Computed values

the reaction Hf(MeCp)2(NH2)* + H* → Hf(MeCp)(NH2)* + MeCpH* on Hf/N-terminated HfN(100), MeCpH: 1-methylcyclopentadiene by harmonic transition-state theory on optB88-vdW//rev-vdW-DF2 (remark: the same calculation in rev-vdW-DF2 missed its lab check on barriers; the saddle is only one stage's, and another may be higher; DFT didn't follow the whole path) -> base-10 logarithm of the per-site forward rate constant in s⁻¹ at 200 °C and unit coverages 0.3, base-10 logarithm of the per-site forward rate constant in s⁻¹ at 300 °C and unit coverages 2.6, base-10 logarithm of the per-site forward rate constant in s⁻¹ at 400 °C and unit coverages 4.2, log10 of the site-normalized backward rate constant in s⁻¹ at unit coverages, 300 °C 2.9
decomposition of surface-bound Mo(PF3) to Mo* and PF3* on Si-terminated Mo5Si3 (110) by harmonic transition-state theory on r²SCAN+rVV10//rev-vdW-DF2 (remark: the same calculation in rev-vdW-DF2 missed its lab check on barriers; a ligand is bound by another atom than usual) -> log₁₀ of the forward rate constant kf (s⁻¹) at 200 °C -0.8, log₁₀ of the forward rate constant kf (s⁻¹) at 300 °C 1.6, log₁₀ of the forward rate constant kf (s⁻¹) at 400 °C 3.3